First-principles data

crystal, symmetry, theory, mean atomic volume [Å³ per atom]
SnSi2Ge3, P3m1, DFT (LDA), 22.6
BaSr2Y4O9, R3, DFT (PBEsol), 16.1
AlNi4Sb, F-43m, PET-OMat-S (machine-learned potential), 13.2
SrMnSnSb, Cmcm, HISS, 29.8